Calculated properties

r²SCAN on HSE06 geometries run on Si (silicon), defect pair of a B substitutional and Co in an interstitial position, charge state 0, S = 1, approximately C_3v symmetry finished: net spin on all the B atoms = 0.09 electrons, net spin on all the Co atoms = 1.62 electrons, net spin on all the Si atoms = 0.30 electrons
r²SCAN+rVV10//rev-vdW-DF2 run on CH3C(O)CHCHCHC(a) → CH3C(O)CHCCHC(a) + H(a) on the Ru(0001) facet (remark: the same calculation in rev-vdW-DF2 missed its lab check) finished: activation barrier from the adsorbed reactant = 0.32 eV
CCSD(T)//ωB97X-D3(BJ) run on reaction RuF3(NH2)(g) → RuF3(g) + NH2(g) (remark: not checked against measurements; a ground state's spin is unsure) finished: bond dissociation energy at 0 K = 2.50 eV
r²SCAN-D4//ωB97X-D3(BJ) run on gas-phase dissociative ionization e⁻ + MoCpBr2 → MoCpBr + Br⁺ + 2 e⁻ (remark: not checked against measurements) finished: thermochemical threshold energy at 0 K = 15.33 eV
PBEsol on rescaled r²SCAN geometries run on Cu (copper) in No. 225, Si_Cu-B_i pair, 4.05 Å pair in a 108-site cell, 1 host atom common to both first shells, B–Cu coordination number 6 (remark: not checked against measurements; the lone B has another site of nearly the same energy; may not be converged with the k-mesh) finished: binding energy (positive if they attract) = 0.009 eV
r²SCAN on HSE06 geometries run on baddeleyite-type hafnium dioxide, defect pair of a N-on-O substitution and a Si-on-Hf substitution, charge +2, spin 1/2, on the O site with 3 Hf at a mean 2.08 Å, about C1 symmetry, nucleus: Hf with 7 O at 2.03 to 2.28 Å, 4.37 Å from the atom with the most spin finished: net spin on the atom (in its Voronoi cell) = 0.004 electrons
DD-r²SCAN run on InGaZnO4 (IGZO) in No. 10, oxygen–zinc divacancy, ordered cation arrangement, O site bonded to 2 Ga and 2 Zn at 1.99 Å on average, net magnetization 1 μB (q = +1), 0 μB (q = 0) (remark: one charge is never the lowest (negative U); such values missed their lab check) finished: emission width at 0 K (electron capture at charge +1) = 0.52 eV
r²SCAN+rVV10//rev-vdW-DF2 run on the reaction MoOBr3* → MoBr3* + O* on Mo(110) (remark: the same calculation in rev-vdW-DF2 missed its lab check; a reactant or product has no intact minimum; further bonds break past the saddle) finished: activation barrier from the adsorbed reactant = 0.72 eV
r²SCAN + T-matrix and Boltzmann transport run on GaP (gallium(III) phosphide), W-on-Ga substitution, defect density 1e20 cm-3, +1 charge state, 2 unpaired spins, electron-phonon scattering not included (remark: this method missed its lab check on dopants that give free carriers; the defect's scattering is probably a little low; leaves out scattering by the defect's spin or reorientation) finished: lattice thermal conductivity at 200 K = 51.2 W/(m K), lattice thermal conductivity at 400 K = 29.1 W/(m K), lattice thermal conductivity at 600 K = 21.1 W/(m K)
transition-state theory on HSE06-D3(BJ)//r²SCAN+rVV10 run on NH2/NH-terminated amorphous Si3N4 (4.3 NH2/nm², 4.3 NH/nm²), reaction [C2H3O2]* + Hf(NO3)4 → NO3* + [C2H3O2]Hf(NO3)3 at a full inhibitor layer of acetic acid (bound by AcOH + NH2* → C2H3O2* + NH3; 4.3 per nm²), in-plane cell area 1.16 nm², pressure of the gas 10 Pa (remark: not checked against measurements; from a constrained structure, not a true saddle; its edge-sharing tetrahedra may be unusually reactive; one patch of a glass that a learned potential made; the slab has a lower form; with estimated vibrations) finished: log10 of the rate constant of the reaction from the adsorbed state in s⁻¹ (250 °C) = -15.4
ωB97X-D3(BJ) run on reactant complex of the gas-phase reaction Hf(N(CH3)2)4 + SiH3NHSiH3 → Hf(N(SiH3)2)(N(CH3)2)3 + HN(CH3)2, singlet; second reactant: a molecular model of an imide bridge; surface modeled: silicon nitride finished: Hf-N distance (bond that the reaction breaks) = 2.22 Å, Hf-N Mayer bond order (bond that the reaction breaks) = 0.56, H-N distance (bond that the reaction breaks) = 1.02 Å, H-N Mayer bond order (bond that the reaction breaks) = 0.88, Hf-N distance (bond that the reaction forms) = 2.37 Å, Hf-N Mayer bond order (bond that the reaction forms) = 0.41
optB88-vdW//rev-vdW-DF2 run on adlayer of Me-amd on Ni/Si-terminated NiSi(010) (axes b < a < c), 1.73 nm² cell, Me-amd: N,N'-dimethylacetamidinate (remark: not checked against measurements; a forced packing, past saturation) finished: mean formation energy per adsorbate (4.0 per nm², against CH4(g), NH3(g) and H2(g)) = 3.16 eV
r²SCAN+rVV10 run on α-PbO2-structured TiO2 with 2 Ti replaced by In and 2 O replaced by F in a cell of 8 formula units, stress-free P-1 cell, most stable atomic arrangement found (remark: not checked against measurements; the α-PbO2-type cell's phonons weren't tested) finished: mean bond length of Ti = 1.924 Å, effective coordination number of Ti = 5.2, mean bond length of In = 2.145 Å, effective coordination number of In = 5.8
r²SCAN with HSE06 band edges + a hydrogenic model with r²SCAN's band mass run on zinc-blende cadmium(II) sulfide, Al-on-Cd substitution (remark: this method missed its lab check) finished: transition level above valence band (+1/0) = 2.08 eV, transition level below conduction band (+1/0) = 0.03 eV [expt.: CdS (P63mc): defect level below the conduction band = 0.03 eV (for Al, donor, on Cd site)]
CCSD(T)//ωB97X-D3(BJ) run on gaseous NBr, name: nitrogen monobromide (remark: not checked against measurements) finished: vertical ionization energy = 10.51 eV, adiabatic ionization energy = 10.34 eV, vertical electron affinity = 0.72 eV, adiabatic electron affinity (the anion is in loosely held pieces) = 1.32 eV, anion vertical detachment energy (the anion is in loosely held pieces) = 3.22 eV
r²SCAN+rVV10 run on NH adsorbate on the (0001) surface of α-quartz SiO2 with a geminal silanol coverage of 9.7 per nm², not dissociated, surface concentration 0.70E14 cm-2 (remark: at best metastable, as a reacted form is lower in r2SCAN+rVV10) finished: net Bader charge on the adsorbate = -0.47 e, vacuum level shift on adsorption = -0.25 eV, magnitude of the adsorbate's Hirshfeld spin moment = 0.00 μB
ωB97M-V//r²SCAN+rVV10 run on Cl-covered Si(001)-2×1, reaction SiH4(g) + Cl* → H* + SiH3Cl(g) (exchange with a surface group; the two bonds swap partners) at a surface Ge atom next to Ge, 2.36 nm² slab cell (remark: not checked against measurements; includes a rearrangement after desorption; other bonds change too) finished: desorption energy of the gaseous product = 0.04 eV
r2SCAN run on an NbOI2-type monolayer of NbOCl2, at +4% biaxial strain, relaxed from a polar start (remark: the same calculation in r2SCAN+rVV10 missed its lab check) finished: polar displacement of the metals along the metal-oxygen chain axis = 0.248 Å
RPBE run on the Σ3 (22-1)/(001)[1-10] asymmetric tilt grain boundary in fluorite CoSi2 (remark: not checked against measurements; may include another fault beside the boundary; a lower structure may exist) finished: grain boundary energy = 0.751 J/m²
HSE06 run on Cl added to a threefold-coordinated Si atom (bonded to three O) near the interface of SiO2 with the polar surfaces of 4H-SiC, 4.6 Å from interface 1 on the amorphous SiO2 side, Si-face (0001) 4H-SiC/SiO2 interface (remark: one site in one model; shallow levels aren't counted; a lower structure may be missing) finished: stable charge across the gap of 4H-SiC = 0.00 e
r²SCAN-D4/SMD//B3LYP-D4 with no outer waters run on aqueous conversion of [La(C2H4O7P2)(H2O)5]⁻ (distorted dodecahedral, singlet, ligand bound by 3 phosphoryl O, protonated at alcohol O) to [La(C2H5O7P2)(OH)(H2O)6]⁻ (capped square antiprismatic, singlet, ligand bound by 2 phosphoryl O, protonated at alcohol O and phosphoryl O), balanced by liquid water; ligand, in any protonation state: 1-hydroxyethane-1,1-diphosphonate (remark: not checked against measurements) finished: standard Gibbs energy change at 25 °C = 18.5 kJ/mol
RPBE on r²SCAN geometries run on Cu on Ta's site in amorphous Ta4N, mean over sites (remark: not checked against measurements; a learned potential made the glass) finished: substitution energy (against bulk Cu and bulk Ta) = 0.93 eV
LDA on r²SCAN+rVV10 geometries run on a free-standing (001) film of 6 cation layers cut from polar orthorhombic (Pca21) HfO2, polar axis c, 1×2 cell, with 2 × (OH⁻ added on the positive face and H⁺ added on the negative face), doped with 1 La for Hf and 1 interstitial H per 52 Å² cell, dopants in the outermost cation layer at the polarization's negative face (remark: not checked against measurements; sensitive to the arrangement of H) finished: change on doping in the vacuum-level step (polarization's positive face minus polarization's negative face) = 0.46 eV
ωB97X-D3(BJ) run on gaseous MoO2Br2⁻, doublet, anion of: dibromodioxomolybdenum finished: zero-point energy = 0.211 eV, lowest harmonic wavenumber = 75 cm-1, highest harmonic wavenumber = 1030 cm-1
HSE06-D3(BJ)//r²SCAN+rVV10 run on bare (101)-oriented anatase TiO2 surface, etch step CH2F2(g) → CH2F (on 1 O and 1 Ti) + F (on 1 Ti) (CH2F2 breaking its C-F bond), periodic slab with a lateral area of 1.16 nm² (remark: not checked against measurements) finished: adsorption energy before reaction (negative if bound) = -0.51 eV, reaction energy (from the separated reactants to the product) = -1.22 eV
ωB97M-V//ωB97X-D3(BJ) run on the gas-phase dissociation Si(nPr)F2 → SiF2 + nPr (remark: not checked against measurements) finished: bond dissociation energy at 0 K = 1.47 eV
a collision-limit estimate on r²SCAN-D4//PBE0-D3(BJ) run on gas-phase reaction [AgCl]2 → 2 AgCl (remark: not checked against measurements) finished: log10 of an upper bound on the high-pressure rate constant in s⁻¹ (200 °C) = -3.8, log10 of an upper bound on the high-pressure rate constant in s⁻¹ (300 °C) = -0.2, log10 of an upper bound on the high-pressure rate constant in s⁻¹ (400 °C) = 2.3
optB88-vdW//rev-vdW-DF2 run on CH2CCCCH2 adsorbed on Ru/Si-terminated CsCl-type RuSi(110) (remark: the same calculation in rev-vdW-DF2 missed its lab check on binding energies) finished: harmonic free energy of adsorption at 10 Pa (200 °C) = -0.79 eV, harmonic free energy of adsorption at 10 Pa (300 °C) = -0.48 eV, harmonic free energy of adsorption at 10 Pa (400 °C) = -0.18 eV
ωB97M(2) with measured sublimation enthalpies and rev-vdW-DF2's formation energy of the solid run on net deposition reaction WCl5 (g) + 9⁄4 Si2H6 (g) -> WSi2 (s) + 5⁄2 SiCl2 (g) + 27⁄4 H2 (g) (remark: the same calculation in ωB97M-V missed its lab check) finished: reaction enthalpy at 298 K = -1.62 eV
RPBE-D3//r²SCAN+rVV10 run on EtSH adsorbed on GaN(0001), with OH on three in four of the top Ga atoms and H2O on the rest, not dissociated, surface concentration 0.95E14 cm-2 (remark: not checked against measurements; the slab has an unscreened polarization field; the surface is metastable, as it has a lower form) finished: adsorption energy (negative if bound) = -0.49 eV
ωB97M-V/SMD//B3LYP-D4 with no outer waters run on [Fe(C6H5O)(H2O)5]²⁺ dissolved in water, octahedral, sextet, ligand bound by 1 phenolic O; ligand, in any protonation state: phenolate (remark: a ligand is largely a radical, so the oxidation state is only formal) finished: Wiberg bond order from Fe to the ligand's phenolic O = 0.60, lowest Wiberg bond order from Fe to water = 0.17, highest Wiberg bond order from Fe to water = 0.19
RPBE run on Al3Ta (tantalum trialuminide) in No. 139, off-center Cl on the Al site, 4d Wyckoff site of Al, TiAl3 structure type, Pearson symbol tI8 (remark: not checked against measurements) finished: formation energy relative to that of Cl's most stable site (extreme Al-rich limit, where a native defect costs no energy) = 2.78 eV, formation energy relative to that of Cl's most stable site (extreme Ta-rich limit, where a native defect costs no energy) = 0.29 eV, formation energy relative to that of Cl's most stable site (chemical potentials midway between their two extremes) = 1.43 eV